Simulation summary

[r2SCAN] Zr2V2C3 (space group C2/m, monoclinic): modulus of rigidity = 135 GPa, elastic modulus (E) = 332 GPa